Calculations on the recoil ejection of Mo from the surface of monolayer of MoS2, then modified (S replaced by 2 O: 5.7 per nm²) (kick along the outward normal to the Mo atom, which has 3 Mo-S and 3 Mo-O bonds to the surface and lies 3.67 Å below the highest atom, 1.40 nm² cell at 0 K) with r2SCAN molecular dynamics (remark: not checked against measurements) yield an outward E_kin of Mo after escape (estimate for 16.57 eV recoil) of 0.74 eV and an outward E_kin of Mo after escape (estimate for 18.71 eV recoil) of 3.21 eV.